DFT results

Formula, Symmetry, System, Theory, Result, lab value
GeTi₂SnS₆, P4/mmm, -, PET-OMAD-S (machine-learned potential), lowest optical phonon at the zone centre (negative if imaginary) -189.7 cm⁻¹, -
scandium indium nitride (ScInN₂), R-3m, "+3% biaxial strain parallel to (10-10), zero out-of-plane strain", GGA-PBEsol, lowest optical phonon at the zone centre (negative if imaginary) 96.74 cm⁻¹, -
PtNiCo₃ intermetallic, P3m1, -, EAM (force field), lowest optical phonon at the zone centre (negative if imaginary) 108.8 cm⁻¹, -
tungsten molybdenum selenide (WMoSe₄), Pmma, biaxially strained by -0.5% in the (001) plane, PBE+D3(BJ), lowest optical phonon at the zone centre (negative if imaginary) 29.08 cm⁻¹, -
tantalum titanium silicide (TaTiSi₂), Cmmm, biaxially strained by +0.8% in the (010) plane, PET-OMAD-S (machine-learned potential), lowest optical phonon at the zone centre (negative if imaginary) -51.61 cm⁻¹, -
TiSiO4, P2, +1.5% uniaxial strain along [001], GGA-PBEsol, lowest optical phonon at the zone centre (negative if imaginary) 32.87 cm⁻¹, -
matlockite-type BaFI, P4/nmm, -, GGA-PBEsol, lowest optical phonon at the zone centre (negative if imaginary) 65.97 cm⁻¹; mean electronic relative permittivity 3.903; long-wavelength refractive index (mean over directions) 1.976; birefringence (extraordinary less ordinary index) -0.048, -
tin silicide (SnSi₃), P3m1, with the lattice vectors of GeSi₃, PET-OMAD-S (machine-learned potential), lowest optical phonon at the zone centre (negative if imaginary) 16.16 cm⁻¹, -
Pb₂CGe, P-4m2, -, GGA-PBEsol, lowest optical phonon at the zone centre (negative if imaginary) 40.62 cm⁻¹, -
rubidium yttrium cadmium nitride (RbYCdN₂), P-4m2, -, PET-MAD-S 1.6 (machine-learned potential), lowest optical phonon at the zone centre (negative if imaginary) 48.14 cm⁻¹, -
alpha-LiAlO2, R-3m, "+2% biaxial strain in the (0001) plane, other dimensions held", rigid-ion Morse (force field), lowest optical phonon at the zone centre (negative if imaginary) 260.2 cm⁻¹, -
hafnium zirconium oxide (HfZrO₄), P2₁/m, -, r²SCAN, lowest optical phonon at the zone centre (negative if imaginary) 17.65 cm⁻¹; mean electronic relative permittivity 2.950; long-wavelength refractive index (mean over directions) 1.718, -
BiSb₃S₆, R3m, -, SevenNet-l3i5+D3(BJ) (machine-learned potential), lowest optical phonon at the zone centre (negative if imaginary) 28.23 cm⁻¹, -
GeZr2O6, C222, -, MACE-MPA-0 (machine-learned potential), lowest optical phonon at the zone centre (negative if imaginary) -37.70 cm⁻¹, -
Tl₂ClI, Amm2, [100] axis strained uniaxially by -3%, MACE-MPA-0 (machine-learned potential), lowest optical phonon at the zone centre (negative if imaginary) -31.99 cm⁻¹, -
lead tin oxide (PbSnO₃), Pm-3m, with the lattice vectors of BaSnO₃, GGA-PBE, lowest optical phonon at the zone centre (negative if imaginary) -118.1 cm⁻¹; mean electronic relative permittivity 6.511, -
Ba3ZnP2O, P4/mmm, -, SevenNet-l3i5 (machine-learned potential), lowest optical phonon at the zone centre (negative if imaginary) -117.9 cm⁻¹, -
niobium oxide (NbO), Pm-3m, biaxially strained by +2% in the (001) plane, MACE-MPA-0 (machine-learned potential), lowest optical phonon at the zone centre (negative if imaginary) 29.34 cm⁻¹, -
LiCuZrS3, Cmcm, -, PET-OMat-S (machine-learned potential), lowest optical phonon at the zone centre (negative if imaginary) -38.42 cm⁻¹, -
SrC₂-I, -, [001] axis strained uniaxially by +3%, GGA-PBE, lowest optical phonon at the zone centre (negative if imaginary) 173.1 cm⁻¹, -
BiSbS₃, R3m, with the lattice vectors of BiSbSe₃, PBE+D3, lowest optical phonon at the zone centre (negative if imaginary) 37.50 cm⁻¹, -
fluorite-type PtAl₂, Fm-3m, biaxially strained by -1% in the (001) plane, GGA-PBE, lowest optical phonon at the zone centre (negative if imaginary) 232.2 cm⁻¹, -
B₆P, R-3m, -, GGA-PBE, lowest optical phonon at the zone centre (negative if imaginary) 328.6 cm⁻¹; mean electronic relative permittivity 7.540; long-wavelength refractive index (mean over directions) 2.746; birefringence (extraordinary less ordinary index) -0.002, "refractive index = 2.8 (at 589 nm, in the basal plane, 300 K)"
NbMo intermetallic, Cmmm, +2.25% shear deformation between [010] and [100], PET-OMAD-S (machine-learned potential), lowest optical phonon at the zone centre (negative if imaginary) 176.2 cm⁻¹, -
SnSi5C6, P3m1, -, PET-MAD-S 1.6 (machine-learned potential), lowest optical phonon at the zone centre (negative if imaginary) 92.41 cm⁻¹, -
MgAg₂Al intermetallic, Fm-3m, -, PET-OMat-S (machine-learned potential), lowest optical phonon at the zone centre (negative if imaginary) 89.73 cm⁻¹, -
fluorite-type CoSi2, Fm-3m, -1% uniaxial strain along [111], GFN1-xTB (tight binding), lowest optical phonon at the zone centre (negative if imaginary) 309.8 cm⁻¹, -
K3Ca2SbO6, Fddd, -, MACE-MPA-0+D3(BJ) (machine-learned potential), lowest optical phonon at the zone centre (negative if imaginary) 83.75 cm⁻¹, -
L10 PdPt, P4/mmm, -, r²SCAN, lowest optical phonon at the zone centre (negative if imaginary) 145.1 cm⁻¹, -
Te-I, -, biaxially strained by +0.8% in the (0001) plane, PET-MAD-S 1.6+D3(BJ) (machine-learned potential), lowest optical phonon at the zone centre (negative if imaginary) 87.12 cm⁻¹, -
potassium antimonide (K₃Sb), Fm-3m, under 2 GPa, PBE+D3, lowest optical phonon at the zone centre (negative if imaginary) 78.98 cm⁻¹, -
Cs5Cl3Br2, Immm, -, PET-OMat-S (machine-learned potential), lowest optical phonon at the zone centre (negative if imaginary) 27.32 cm⁻¹, -